Compound	Symmetry	Functional	Remark	Formation energy per atom [eV/atom]
Sr2Mg4Pt2SnPb	Amm2	optB88-vdW	-	-0.61
MgHf3As4	Pm-3m	SCAN	-	-0.92
Zn4HfCd	#191	PBEsol	-	-0.16
monoclinic wolframite scandium orthoniobate	-	HSE06	-	-3.23
Sn2Au2La	#139	r2SCAN	-	-0.62
L10 PdPt	#123	RPA@PBEsol	doubtful: it includes the strain energy of another functional's geometry	0.02
Te2SeSO8	Cm	PBEsol	-	-1.01
CoRh7	#225	MACE-MPA-0 (machine-learned potential)	not the ground state	0.03
BiPdBaO6	#149	r2SCAN+rVV10	-	-1.23
HfSn4S4Se6	#156	r2SCAN+D3(BJ)	-	-0.73
Zr3HfB4	#8	r2SCAN	-	-0.74
PbBaSe2	#194	MACE-MPA-0 (machine-learned potential)	-	-1.27
vanadium diphosphide	#12	PET-OMAD-S (machine-learned potential)	-	-0.74
AlGa3N4	#6	r2SCAN	-	-0.90
Zn4PbSSe4	#160	r2SCAN+rVV10	-	-0.73
Zn2Hg2SSe3	P3m1	MACE-MPA-0 (machine-learned potential)	-	-0.44
Cd3Hg2Te5	R3m	PBEsol	-	-0.29
PtBa2Si	#160	OFR2	-	-0.73
RuMn3	#221	LAK	doubtful: a missing or small moment may come from starting with too little spin, or none	0.93
HgGe2ZnTe4	C2/m	PBEsol	-	-0.10
BaWO3	Pm-3m	WC	-	-2.46
Au4Al3Ca	#123	LDA	doubtful: it includes the strain energy of another functional's geometry	-0.47
Ga5Mg	#189	PBEsol	-	-0.03
GaPt2Sc	#139	vdW-DF-cx	-	-1.01